{"compound": "gas-phase dissociation InCl3(PMe3)⁺ (in loosely held pieces) → InCl3⁺ + PMe3", "method": "ωB97M-V//ωB97X-D3(BJ)", "remark": "not checked against measurements", "reaction energy for dissociation at 0 K [eV]": 3.64}
{"compound": "gas-phase dissociation MoOCl(OtBu)⁺ → MoO(OtBu) + Cl⁺", "method": "ωB97M-V//ωB97X-D3(BJ)", "remark": "not checked against measurements", "reaction energy for dissociation at 0 K [eV]": 9.37}
{"compound": "breakup of the free negative ion RhF⁻ into atomic rhodium and F⁻", "method": "ωB97M-V//ωB97X-D3(BJ)", "remark": "not checked against measurements; a ground state's spin is unsure; an atom's spin-orbit lowering may be too small", "reaction energy for dissociation at 0 K [eV]": 1.98}
{"compound": "gas-phase reaction VOCl⁻ → VO + Cl⁻", "method": "ωB97M-V//ωB97X-D3(BJ)", "remark": "not checked against measurements", "reaction energy for dissociation at 0 K [eV]": 2.64}
{"compound": "Mo(CO)4(N2) + CO⁺ product channel in the gas-phase dissociation of Mo(CO)5(N2)⁺", "method": "ωB97M-V//ωB97X-D3(BJ)", "remark": "not checked against measurements; far from the other functionals", "reaction energy for dissociation at 0 K [eV]": 8.00}
{"compound": "gas-phase dissociation NEtMe⁻ → CH3NCHCH3 + H⁻", "system": "parent molecule: ethylmethylaminyl radical", "method": "ωB97M-V//ωB97X-D3(BJ)", "remark": "not checked against measurements", "reaction energy for dissociation at 0 K [eV]": 1.07}
{"compound": "gas-phase dissociation Mo(CO)(PMe3)⁺ → Mo(CO) + PMe3⁺", "method": "ωB97M-V//ωB97X-D3(BJ)", "remark": "not checked against measurements", "reaction energy for dissociation at 0 K [eV]": 4.02}
{"compound": "gas-phase dissociation B2(OH)4⁺ → B(OH)2⁺ + B(OH)2", "system": "parent molecule: tetrahydroxydiboron", "method": "ωB97M-V//ωB97X-D3(BJ)", "remark": "not checked against measurements; the ion is at best metastable", "reaction energy for dissociation at 0 K [eV]": 1.58}
{"compound": "gas-phase dissociation SnMeI2⁻ → SnI2⁻ + CH3", "method": "ωB97M-V//ωB97X-D3(BJ)", "remark": "not checked against measurements", "reaction energy for dissociation at 0 K [eV]": 2.44}
{"compound": "dissociation of gas-phase MoO2ClBr⁺ into MoOClBr⁺ and O", "method": "ωB97M-V//ωB97X-D3(BJ)", "remark": "not checked against measurements", "reaction energy for dissociation at 0 K [eV]": 3.85}
{"compound": "formation of the Cl⁺ fragment ion from gaseous MoCl(OH)⁺ by neutral loss of Mo(OH)", "method": "ωB97M-V//ωB97X-D3(BJ)", "remark": "not checked against measurements", "reaction energy for dissociation at 0 K [eV]": 9.35}
{"compound": "the gas-phase dissociation Co(EtCp)⁺ → Co⁺ + EtCp", "method": "ωB97M-V//ωB97X-D3(BJ)", "remark": "not checked against measurements; unsure, as CCSD(T) disagrees", "reaction energy for dissociation at 0 K [eV]": 3.69}